DFT-HSE06 run on PbNb2V2O11 (R-3m) finished: formation energy per atom = -2.50 eV/atom
DFT-PBEsol run on BaZn₂AlGe (I4mm, No. 107) finished: formation energy per atom = -0.34 eV/atom
DFT (LDA) run on AgGaOS (P2₁/c, No. 14) (remark: doubtful: it includes the strain energy of another functional's geometry) finished: formation energy per atom = -1.02 eV/atom
DFT-HSE06 run on Ru₆Al₄SiGe (C2/m, No. 12) (remark: doubtful: it includes the strain energy of another functional's geometry) finished: formation energy per atom = -0.84 eV/atom
DFT-HSE06 run on Sn₂SbSe₄ (Fdd2, No. 43) (remark: doubtful: it includes the strain energy of another functional's geometry) finished: formation energy per atom = -0.28 eV/atom
DFT-PBEsol run on scandium monoselenide (P6₃/mmc, No. 194) finished: formation energy per atom = -1.69 eV/atom
r2SCAN+D3(BJ) run on LiSiGeAs₃ (Cc, No. 9) (remark: doubtful: it includes the strain energy of another functional's geometry) finished: formation energy per atom = -0.23 eV/atom
vdW-DF run on Ba₄SrCa₃Te₈ (R3̄m, No. 166) (remark: doubtful: it includes the strain energy of another functional's geometry) finished: formation energy per atom = -1.93 eV/atom
r2SCAN+D3(BJ)-ATM+SOC run on CsGeTaS5 (P-1) (remark: doubtful: it includes the strain energy of another functional's geometry) finished: formation energy per atom = -1.08 eV/atom
DFT-HSE06 run on B8C4SeS3 (C2) finished: formation energy per atom = -0.16 eV/atom
SevenNet-0 (machine-learned potential) run on Hf3TiMn3Ir (Pmmm) finished: formation energy per atom = -0.45 eV/atom
MS-PBEl run on HfTiFeIr (F4̄3m, No. 216) (remark: doubtful: it includes the strain energy of another functional's geometry) finished: formation energy per atom = -0.68 eV/atom
DFT-HSE06 run on CaYAuSn (F4̄3m, No. 216) (remark: doubtful: it includes the strain energy of another functional's geometry) finished: formation energy per atom = -0.78 eV/atom
DFT-PBEsol run on NbMoO₅ (P4/nmm, No. 129) finished: formation energy per atom = -2.33 eV/atom
DFT-PBEsol run on In₃GaP₂Sb₂ (Amm2, No. 38) finished: formation energy per atom = -0.10 eV/atom
WC run on Ba₂LiAgHfS₅ (P1̄, No. 2) (remark: doubtful: it includes the strain energy of another functional's geometry) finished: formation energy per atom = -1.59 eV/atom
DFT-PBEsol run on TaMn₄Cr (Amm2, No. 38) finished: formation energy per atom = 0.01 eV/atom
optPBE-vdW run on FeIrGa (P6̄2m, No. 189) (remark: doubtful: it includes the strain energy of another functional's geometry) finished: formation energy per atom = -0.16 eV/atom
DFT-r2SCAN run on Ga₃AlP₃Sb (R3m, No. 160) finished: formation energy per atom = -0.44 eV/atom
DFT-r2SCAN run on Pt₆Pd₂Cu (P6̄m2, No. 187) finished: formation energy per atom = -0.02 eV/atom
PET-MAD-S 1.6 (machine-learned potential) run on In₅N₂As₂Sb (Cm, No. 8) finished: formation energy per atom = -0.06 eV/atom
DFT-PBEsol run on Ag₄Al (I4/m, No. 87) finished: formation energy per atom = -0.08 eV/atom
DFT-PBEsol run on ScNiC₂ (P4/nmm, No. 129) finished: formation energy per atom = -0.37 eV/atom
r2SCAN+D3(BJ) run on Sn₂PtS₆ (C2/m, No. 12), 2D sheet, 1L finished: formation energy per atom = -0.52 eV/atom
DFT-r2SCAN run on Rb₅H₃Cl₂ (C2/m, No. 12) finished: formation energy per atom = -1.03 eV/atom
rev-vdW-DF2 run on calcium pyroselenite (C2/c, No. 15) (remark: doubtful: it includes the strain energy of another functional's geometry) finished: formation energy per atom = -1.58 eV/atom
PET-OMat-S (machine-learned potential) run on U₄Sb₄Bi₃As (I4̄2m, No. 121) finished: formation energy per atom = -0.16 eV/atom
DFT-HSE06 run on CsNaPbF₆ (P312, No. 149) finished: formation energy per atom = -2.47 eV/atom
r2SCAN+SOC run on ScRu₂Ga₂ (P4/mbm, No. 127) (remark: doubtful: it includes the strain energy of another functional's geometry) finished: formation energy per atom = -0.54 eV/atom
AM05 run on PdPtSi₄ (Fdd2, No. 43) (remark: doubtful: it includes the strain energy of another functional's geometry) finished: formation energy per atom = -0.41 eV/atom
MACE-MPA-0 (machine-learned potential) run on RuIr₂Si₂ (P3̄m1, No. 164) finished: formation energy per atom = -0.54 eV/atom
PET-OMAD-S (machine-learned potential) run on Sr₄CdInSnSi (Cm, No. 8) finished: formation energy per atom = -0.47 eV/atom